Crystal	Functional	Modulus of elasticity in shear [GPa]	E [GPa]
InVO$_4$-III	r2SCAN	45	115